Computed values

We ran r²SCAN+rVV10 on tetragonal AmCs$_2$Cl$_6$ (I4/mmm) and found that its electron effective mass along c is 4.8 m_0.

We ran DFT-r2SCAN on Sr2AgF6 (P-1) and found that its electron effective mass m$_e$* at 11° to [110] is 12 m_0.